DFT results

* Si₂Ge-back-bonded Ge dangling bond near the interface of SiO2 with strain-free Si0.25Ge0.75(001), 1.4 Å into the Si0.25Ge0.75 from interface 1, total charge 0, reaction: Ge• + NH3 → Ge-NH2 + H: HISS (remark: one path at one site in one model; the bonds that change differ from those named; the released atom ends up bonded, not free; an end point may not be fully relaxed; the products have a lower arrangement; not checked against measurements) relative energy of the final state (zero: separated neutral dangling bond and NH3 gas molecule) 0.97 eV